| Compound | Symmetry | Method | Result |
|---|---|---|---|
| Rh₆Sr₅O₁₈ | Im-3 | r2SCAN meta-GGA | ΔH_f -1.6 eV per atom |
| SnPdAs | P2₁/c | r2SCAN+rVV10 | magnetic moment per atom 0.0 μ_B/atom |